Computed values

tetragonal zirconium oxide was studied in GW (G0W0 from HSE06), where its computed maximum bandgap in the neighbourhood of the Fermi energy equals 6.128 eV and its computed electronic gap between occupied and empty levels equals 6.128 eV. As measured, it has a band gap of 5.8 eV (tetragonal).